Crystal  Space group  System  Theory  Remark  Result  measured
Ba4CaO5  I4/mmm  (100) plane strained biaxially by +1.6%  PBE  -  length of lattice vector c 27.95 angstrom; ρ_calc 5.221 g cm⁻³; mean nearest-neighbor separation 2.580 angstrom; minimum first-shell distance around Ba 2.567 angstrom; distance from Ba to its farthest first-shell neighbor 3.184 angstrom; strain component in the direction normal to (100) -1.006 %  -
SnGeTe2  P4/mmm  -1% biaxial strain in the (100) plane  PBEsol  -  length of lattice vector c 6.061 angstrom; ρ_calc 6.571 g cm⁻³; mean nearest-neighbor separation 3.031 angstrom; minimum first-shell distance around Sn 3.031 angstrom; distance from Sn to its farthest first-shell neighbor 3.051 angstrom; strain component in the direction normal to (100) 0.888 %  -
ZrTi2N3  P-3m1  -1.5% biaxial strain in the (10-10) plane  PBEsol  -  length of lattice vector c 7.378 angstrom; ρ_calc 6.373 g cm⁻³; mean nearest-neighbor separation 2.126 angstrom; minimum first-shell distance around N 2.106 angstrom; distance from N to its farthest first-shell neighbor 2.233 angstrom; strain component in the direction normal to (10-10) 1.051 %  -
Li2Ni3Ga  R-3m  (10-10) plane strained biaxially by +1%  PBEsol  -  length of lattice vector c 11.77 angstrom; ρ_calc 5.613 g cm⁻³; mean nearest-neighbor separation 2.497 angstrom; minimum first-shell distance around Ga 2.391 angstrom; distance from Ga to its farthest first-shell neighbor 2.396 angstrom; strain component in the direction normal to (10-10) -0.698 %  -
Ba2ScVN4  P4mm  -3.6% biaxial strain in the (100) plane  PBE  -  length of lattice vector c 8.009 angstrom; ρ_calc 5.520 g cm⁻³; mean nearest-neighbor separation 2.147 angstrom; minimum first-shell distance around Ba 2.751 angstrom; distance from Ba to its farthest first-shell neighbor 3.413 angstrom; strain component in the direction normal to (100) 3.816 %  -
Mo3ReS5Se3  Pm  (001) plane strained biaxially by -1.5%  PBE+D3(BJ)  doubtful: the cell may not be fully relaxed  length of lattice vector c 12.41 angstrom; mean nearest-neighbor separation 2.423 angstrom; minimum first-shell distance around Se 2.505 angstrom; distance from Se to its farthest first-shell neighbor 2.544 angstrom; strain component in the direction normal to (001) 0.624 %  -
BaSrTi2O6  I4mm  +4.5% uniaxial strain along [100]  PBEsol  -  length of lattice vector c 7.801 angstrom; ρ_calc 5.534 g cm⁻³; mean nearest-neighbor separation 2.113 angstrom; mean transverse strain ε_trans -1.161 %  -
W3MoO12  I4mm  (100) plane strained biaxially by +1.5%  PBEsol  -  length of lattice vector c 7.995 angstrom; ρ_calc 6.082 g cm⁻³; mean nearest-neighbor separation 1.830 angstrom; minimum first-shell distance around Mo 1.730 angstrom; distance from Mo to its farthest first-shell neighbor 1.927 angstrom; strain component in the direction normal to (100) -0.221 %  -
tetragonal perovskite PTO  -  (100) plane strained biaxially by +1.2%  PBEsol  -  length of lattice vector c 4.237 angstrom; ρ_calc 7.880 g cm⁻³; mean nearest-neighbor separation 1.996 angstrom; minimum first-shell distance around Ti 1.768 angstrom; distance from Ti to its farthest first-shell neighbor 1.992 angstrom; strain component in the direction normal to (100) -0.830 %  unstrained PbTiO3 (P4mm): density 7.9 g/cm³ (single crystal); unstrained PbTiO3 (tetragonal perovskite, P4mm): a = 3.903, c = 4.154 Å (293 K)
HfMo2N3  P63/mmc  (11-20) plane strained biaxially by +3%  r²SCAN  -  length of lattice vector c 17.72 angstrom; ρ_calc 10.38 g cm⁻³; mean nearest-neighbor separation 2.233 angstrom; minimum first-shell distance around Hf 2.279 angstrom; distance from Hf to its farthest first-shell neighbor 2.298 angstrom; strain component in the direction normal to (11-20) -1.972 %  -
NaCa2LaTi4O12  P-42m  (100) plane strained biaxially by +1.6%  PBE  -  length of lattice vector c 7.975 angstrom; ρ_calc 4.380 g cm⁻³; mean nearest-neighbor separation 2.079 angstrom; minimum first-shell distance around La 2.498 angstrom; distance from La to its farthest first-shell neighbor 2.764 angstrom; strain component in the direction normal to (100) -1.157 %  -
RbO3Cl  R3m  -  PBE  doubtful  length of lattice vector c 9.215 angstrom  a = 6.09, c = 8.13 Å (G0_7 type)